Simulation summary

We ran r²SCAN+rVV10 on TaP4S4Cl5 (P-1) and found that its field gradient Vzz (Ta) is 12.6 ×10²¹ V/m², its field gradient's asymmetry (Ta) is 0.09, its quadrupole coupling size (Ta) is 965 MHz and its highest NQR line (Ta) is 207 MHz.
We ran r²SCAN on HfFe2P2 (I4/mmm) and found that its mean Bader basin volume (Hf) is 12.7 Å³, its mean Bader basin volume (Fe) is 10.4 Å³ and its mean Bader basin volume (P) is 14.3 Å³.
We ran r²SCAN on Ru2AlGe (P4/mmm) and found that its reflectance (450 nm) is 45 %, its reflectance (550 nm) is 36 %, its reflectance (633 nm) is 28 % and its reflectance (650 nm) is 26 %.
We ran r²SCAN+U on nickel metavanadate (P-1) and found that its mean Bader basin volume (Ni) is 8.4 Å³, its mean Bader basin volume (V) is 6.9 Å³ and its mean Bader basin volume (O) is 12.6 Å³.
When BiAtBr4 (C2/c) is calculated with r²SCAN+rVV10, the calculated band gap is 1.91 eV.
When Pd6CuSn (P4/mmm) is calculated with r²SCAN, the electrons per atom (filled shells, Pd 4d) is 9.4, the band centre from the Fermi level (filled shells, Pd 4d) is -2.64 eV, the electrons per atom (filled shells, Cu 3d) is 9.7, the band centre from the Fermi level (filled shells, Cu 3d) is -2.12 eV, the electrons per atom (filled shells, Sn 5s) is 1.3 and the band centre from the Fermi level (filled shells, Sn 5s) is -8.07 eV.
We ran r²SCAN on SrBiTeO6 (P-31c) and found that its bulk modulus is 83 GPa.
When Cs2Cu2NiF6 (C2/m) is calculated with r²SCAN+U, the energy above hull is 150 meV/atom and the density is 5.14 g/cm³.